Calculated properties

Crystal & System & Functional & Length of the new Si-F bond in the product (shorter of two) [Å] & Length of the new Si-F bond in the product (longer of two) [Å] \\
\hline
Si(100)-(2×1), with one F on each dimer atom & etch step (*Si)2(*SiF)SiF + F2(g) → (*Si)2SiF2 + *SiF2 (F2 breaking the Si-Si dimer bond), 1.18 nm² cell & r2SCAN+rVV10 & 1.58 & 1.58 \\